First-principles data

formula	case	theory	average in-plane Young's modulus of the sheet [N/m]
hafnium dioxide	2D slab	PET-OMAD-S (machine-learned potential)	156.1
WSSe	sheet	optB88-vdW	127.8
ZrS2	sheet	DFT (r2SCAN)	79.12
MoSeTe	2D slab	DFT (r2SCAN)	95.65
indium zinc sulfide	2D slab	MACE-MPA-0 (machine-learned potential)	78.66
AsTeCl	2D slab	DFT (r2SCAN)	44.88
UNI	2D slab	MACE-MPA-0 (machine-learned potential)	96.15
indium(II) sulfide	2D slab	DFT (LDA)	59.85
ZnI2	sheet	DFT (PBEsol)	31.55
titanium(IV) sulfide	2D slab	DFT (LDA)	86.35
tin(IV) sulfide	2D slab	DFT (r2SCAN)	74.60
BiOBr	sheet	SevenNet-0 (machine-learned potential)	71.93